DFT results

TASK on r2SCAN+rVV10 geometries run on 2H-WSe₂ (P63/mmc) substitutionally doped with rhenium to 3.2×10²⁰ cm⁻³ (2% of the tungsten sites), bulk layered host, neutral dopants in periodic supercell geometry, lattice held at undoped r2SCAN+rVV10 values, site sym. mm2, w/o SOC (remark: not checked against measurements; another form is close in energy, and other methods may prefer it) finished: calculated average energy of the spin-majority Re d gap state, referenced to the valence-band maximum = 0.91 eV, calculated bottom of the majority-spin rhenium d band inside the band gap above the valence-band edge = 0.88 eV, calculated upper edge of the majority-spin Re d in-gap level relative to the VBM = 0.93 eV, electron filling of the spin-majority Re d-derived gap level = 100 %, Re contribution to the Re d level within the band gap, majority-spin channel = 33 %